Calculations on Li6WP4 in P63mc with r2SCAN yield an electron density of states mass of 4.2 m_e, an effective density of conduction states at 300 K of 2.2e+20 per cm³, a distance to the next conduction band of 0.00 eV, a hole mass of 1.3 m_e, a hole density of states mass of 1.7 m_e and an effective density of valence states at 300 K of 5.4e+19 per cm³.